Computed values

Formula, Case, Method, Remark, log10 of the complex formation constant at 25 °C
[Ag(H2O)5]⁺(aq) + C6H4N3⁻(aq) ⇌ [Ag(C6H4N3)(H2O)](aq) + 4 H2O, "ligand, in any protonation state: benzotriazole", PBE0-D3(BJ)/SMD//B3LYP-D4 with no outer waters, the same calculation in ωB97M-V/SMD missed its lab check; the method's mean absolute error on like measurements is 8.8 log units; a structure keeps a stray imaginary mode, 12.4